Simulation summary

Crystal  Symmetry  Case  Theory  Remark  Ratio of step energies (this one's per length to that of the B step (close-packed, with a triangular microfacet))  Step formation energy per length (extrapolated to an isolated step from terraces 6.4 to 13.6 Å wide) [meV/Å]
Pt  Fm-3m  A step (close-packed, with a square microfacet) on the (111) surface, unreconstructed, one layer high  RPBE on rescaled PBEsol geometries  the same calculation in r2SCAN+rVV10 missed its lab check  1.63  86.5